Simulation summary

Compound; Method; Schottky barrier Φn [eV]
Pd(001) on Nb2O5(111) (B-type pentoxide structure); r2SCAN+rVV10 with HSE06 band edges; 0.97